HISS run on H interstitial in amorphous InGaZnO4 (cooling rate 270 K/ps), averaged across samples, EF at the CBM, relative to half the H2 energy (remark: a learned potential made the glass; not checked against measurements) finished: formation energy at the most stable site (charge +1) = -0.88 eV, formation energy at the most stable site (charge -1, counting only the hydride at -1) = 0.15 eV